DFT results

crystal  space group  system  functional  remark  integrated p spin density inside the atomic PAW sphere [electrons]
monoclinic hafnium dioxide  P2_1/c  Sn_Hf-Cu_i pair, charge 0, spin 1/2, about C1 symmetry, nucleus: O with 1 Sn at 2.15 Å and 3 Hf at 2.15 to 2.23 Å, 2.15 Å from the atom with the most spin  hybrid DFT (HSE06)  this charge is never the stable one  0.038